Computed values

Ta(110) on AlF3(11−20) (rhombohedral trifluoride structure) by r²SCAN+rVV10 with HSE06 band edges → electron barrier 3.45 eV